{"formula": "CoNi2AgAl4", "sg": "P4/mmm", "case": "neutral Al-on-Co antisite, 32-atom cell", "xc": "PBEsol+DMFT", "largest long-lived d-shell local moment in the paramagnetic state [μ_B]": 0.312, "maximum short-time (τ = 0) d-shell moment [μ_B]": 1.313}
{"formula": "MgLa2MnC", "sg": "P4/mmm, tetragonal", "case": "N atom occupying a C lattice site (N_C), site fraction 1/6", "xc": "PBEsol+DMFT", "largest long-lived d-shell local moment in the paramagnetic state [μ_B]": 3.169, "maximum short-time (τ = 0) d-shell moment [μ_B]": 3.430}
{"formula": "MgScNi", "sg": "P4/mmm, tetragonal", "case": "(110) facet, 4.5 Å thick film", "xc": "PBEsol+DMFT", "largest long-lived d-shell local moment in the paramagnetic state [μ_B]": 0.046, "maximum short-time (τ = 0) d-shell moment [μ_B]": 0.970, "quasi-particle mass in units of the bare band mass": 1.068}
{"formula": "MnGa2S2Se2", "sg": "C2, monoclinic", "xc": "PBEsol+DMFT", "largest long-lived d-shell local moment in the paramagnetic state [μ_B]": 4.781, "maximum short-time (τ = 0) d-shell moment [μ_B]": 4.805}
{"formula": "gadolinium chromite", "sg": "Pnma, orthorhombic", "xc": "PBEsol+DMFT", "remark": "not the ground state", "largest long-lived d-shell local moment in the paramagnetic state [μ_B]": 2.880, "maximum short-time (τ = 0) d-shell moment [μ_B]": 3.028}
{"formula": "WMoIrAg", "sg": "Pmma, orthorhombic", "case": "(001) facet, 9.8 Å thick film", "xc": "PBEsol+DMFT", "largest long-lived d-shell local moment in the paramagnetic state [μ_B]": 0.572, "maximum short-time (τ = 0) d-shell moment [μ_B]": 1.964, "quasi-particle mass in units of the bare band mass": 1.281}
{"formula": "MnPt2Ag", "sg": "P4/mmm, tetragonal", "xc": "PBEsol+DMFT", "largest long-lived d-shell local moment in the paramagnetic state [μ_B]": 3.923, "maximum short-time (τ = 0) d-shell moment [μ_B]": 4.034}
{"formula": "LaRhAsO", "sg": "P4/nmm, tetragonal", "case": "(100) facet, 8.2 Å thick film", "xc": "PBEsol+DMFT", "largest long-lived d-shell local moment in the paramagnetic state [μ_B]": 0.059, "maximum short-time (τ = 0) d-shell moment [μ_B]": 1.211}
{"formula": "WMo2SnS8", "sg": "P-6m2", "xc": "PBEsol+DMFT", "largest long-lived d-shell local moment in the paramagnetic state [μ_B]": 0.000, "maximum short-time (τ = 0) d-shell moment [μ_B]": 1.739}
{"formula": "ordered W0.5Mo0.5RhCo2", "sg": "Amm2, orthorhombic", "case": "neutral vacancy on the W sublattice (V_W), supercell of 32 atoms", "xc": "PBEsol+DMFT", "largest long-lived d-shell local moment in the paramagnetic state [μ_B]": 0.538, "maximum short-time (τ = 0) d-shell moment [μ_B]": 1.793}
{"formula": "Co4NiSi10", "sg": "I4/mmm", "case": "Ir substituting for Co (site 2 of 2), 25% Ir", "xc": "PBEsol+DMFT", "largest long-lived d-shell local moment in the paramagnetic state [μ_B]": 0.062, "maximum short-time (τ = 0) d-shell moment [μ_B]": 1.280}
{"formula": "K2PdTe2", "sg": "Immm, orthorhombic", "xc": "PBEsol+DMFT", "largest long-lived d-shell local moment in the paramagnetic state [μ_B]": 0.018, "maximum short-time (τ = 0) d-shell moment [μ_B]": 0.705}
{"formula": "Hf3Fe2Cu", "sg": "P4/mmm, tetragonal", "case": "neutral Cu-on-Fe antisite (Cu_Fe), supercell of 24 atoms", "xc": "PBEsol+DMFT", "largest long-lived d-shell local moment in the paramagnetic state [μ_B]": 0.354, "maximum short-time (τ = 0) d-shell moment [μ_B]": 1.701}
{"formula": "Heusler NbCo2Al", "case": "Ir atom occupying a Co lattice site (Ir_Co), site fraction 1/16", "xc": "PBEsol+DMFT", "largest long-lived d-shell local moment in the paramagnetic state [μ_B]": 0.658, "maximum short-time (τ = 0) d-shell moment [μ_B]": 1.710}
{"formula": "ordered Sr0.75Ca0.25FeO3", "sg": "Amm2, orthorhombic", "case": "neutral vacancy on the Sr sublattice (V_Sr) (site 3 of 3), supercell of 40 atoms", "xc": "PBEsol+DMFT", "largest long-lived d-shell local moment in the paramagnetic state [μ_B]": 3.509, "maximum short-time (τ = 0) d-shell moment [μ_B]": 3.705}
{"formula": "Y3RhGa3Si2", "sg": "P-62m, hexagonal", "xc": "PBEsol+DMFT", "largest long-lived d-shell local moment in the paramagnetic state [μ_B]": 0.028, "maximum short-time (τ = 0) d-shell moment [μ_B]": 1.194, "quasi-particle mass in units of the bare band mass": 1.012}